Calculated properties

| Formula | System | Functional | Remark | Highest harmonic frequency of the guest (host atoms fixed) [cm^-1] | 2nd highest harmonic vibrational wavenumber of the guest in the rigid glass [cm^-1] | 3rd highest harmonic frequency of the guest (host atoms fixed) [cm^-1] |
|---|---|---|---|---|---|---|
| MgAl2O4 glass | one Kr atom, most stable site in a single supercell, center 2.56 Å from the nearest unperturbed host atom, shortest guest–host distance d(Kr–O) = 2.85 Å, static | r2SCAN+rVV10 | a learned potential made the glass | 150 | 120 | 110 |